{"compound": "ordered CdSe0.5Te0.5", "space_group": "I-42d, tetragonal", "system": "Bi substituting for Te (BiTe), 1 out of 8", "method": "LMBJ", "largest spin moment on one atom [μB]": 0.331}